{"compound": "Sr2Ni(SeO3)3", "space_group": "P-1", "method": "r²SCAN+U", "remark": "without scattering by spins", "κ_ph,a (300 K, r2SCAN+U BTE) [W/(m K)]": 1.19, "b-axis lattice thermal conductivity κ_l at T = 300 K from Boltzmann transport theory at the r²SCAN+U level [W/(m K)]": 1.13, "phonon thermal conductivity in the c direction at 300 K from the BTE with r2SCAN+U force constants [W/(m K)]": 1.39, "phonon thermal conductivity κ_ph in the direction where it is highest, from the Boltzmann equation with r2SCAN+U at 300 K [W/(m K)]": 1.39, "directionally averaged isotopically pure lattice thermal conductivity κ_lat at 300 K from the Boltzmann transport equation with r²SCAN+U [W/(m K)]": 1.23}